According to ωB97X-D3(BJ), gaseous NiCpF⁺ (doublet, cation of: (cyclopentadienyl)fluoronickel) has a q_Hirshfeld(Ni) of 0.52 e, a q_Hirshfeld(Cp) of 0.72 e, a q_Hirshfeld(F) of -0.24 e, a spin population (Hirshfeld) of the nickel atom of 1.18, a Hirshfeld spin density on the cyclopentadienyl ligand of -0.33 and a spin population (Hirshfeld) of the fluorine atom of 0.14.